With GGA-PBEsol, we obtain for Cr2TiTaN4 (space group Cm) a density ρ of 8.760 g/cm3, an average nearest-neighbor distance of 2.052 Å, a unit cell dimension a of 19.33 Å, a cell parameter along the b axis of 2.985 Å, a c lattice constant of 5.133 Å and a conventional unit cell angle β of 95.36 deg.
Calculations on CdGa$_{2}$PbAs$_{4}$ (space group I$\bar{4}$2m, #121) with HSE yield a V/N of 26.1 Å^3/atom.
With r²SCAN, we obtain for Hf$_{6}$ZnBi$_{2}$ (space group P$\bar{6}$2m, #189) a C33 of 157.1 GPa, a C44 of 71.42 GPa, a ν$_{H}$ of 0.276, an isotropic aggregate V$_{P}$ of 3.867 km/s, an isotropic aggregate V$_{S}$ of 2.152 km/s and a Debye temperature derived from elastic moduli of 255.2 K.
With PBEsol+DMFT, we obtain for CoCu$_{5}$Pd$_{3}$ (space group Imm2, #44) (at 10 gigapascals) a largest persistent d-electron local moment in the paramagnet of 1.702 Bohr magnetons and an instantaneous d-shell moment (maximum over sites) of 1.872 Bohr magnetons.
Calculations on HfV (space group Pm$\bar{3}$m, #221) (noncollinear tetrahedral spin configuration) with LDA yield a net magnetic moment μ of 0.00 μB/atom.
With SevenNet-l3i5 (machine-learned potential), we obtain for Nb$_{6}$NiAg (space group Pm$\bar{3}$, #200) an isotropic aggregate V$_{P}$ of 5.352 km/s, an isotropic aggregate V$_{S}$ of 2.356 km/s and a Debye temperature derived from elastic moduli of 305.4 K.
With r²SCAN+D3(BJ), we obtain for Hf$_{3}$VSe$_{8}$ (space group R$\bar{3}$m, #166) (remark: doubtful) an electronic density of states near the Fermi level (within about 0.4 eV) of 0.301 states/eV per atom and a max. atomic spin moment m$_{s}$ of 1.425 Bohr magnetons.
Calculations on IrNi$_{3}$Ge$_{2}$Si$_{2}$ (space group Amm2, #38) with r²SCAN yield an electronic density of states near the Fermi level (within about 0.2 eV) of 0.176 states/eV per atom.
Calculations on NiCo$_{6}$In (space group P4/mmm, #123) with LDA (remark: without LO-TO splitting) yield a highest-frequency Γ mode without LO–TO splitting of 285 cm⁻¹.
With DD-r²SCANH, we obtain for CO2-III (space group Cmce) (-2.4% uniaxial strain along [100]) a theoretical electronic band gap of 11.84 eV.
Calculations on Ta5S8 (space group C2/m) (at 4.5 GPa) with r²SCAN+D3(BJ) yield a unit cell dimension a of 24.75 Å, a cell parameter along the b axis of 3.220 Å, a c lattice constant of 5.679 Å, a density ρ of 8.723 g/cm3, an average nearest-neighbor distance of 2.430 Å and a shortest bond length from S to its first coordination sphere of 2.404 Å.
With MS-PBEl, we obtain for ZrNi$_{2}$Ge (space group P6$_{3}$/mmc, #194) ((0001)-plane biaxial strain: +1.6%) a theoretical electronic band gap of 0.00 eV.
Calculations on NiO (space group R3m, #160) with r²SCAN (remark: doubtful: two programs disagree under PBEsol) yield an electronic density of states near the Fermi level (within about 0.2 eV) of 0.286 states/eV per atom.
Calculations on MgZn$_{3}$S$_{3}$Te (space group P3m1, #156) (+6.75% [0001]/[1$\bar{1}$00] shear strain) with LDA yield a directionally averaged hole effective mass (harmonic mean) of 0.290 m_e.
Calculations on HfZr4Zn5 (space group P4/mmm) (+0.8% uniaxial strain along [100]) with HSE yield a theoretical electronic band gap of 0.00 eV.
With GGA-PBEsol, we obtain for FrK$_{2}$AgAu$_{2}$As$_{2}$ (space group C2/m, #12) an E$_{form}$ of -0.42 eV per atom.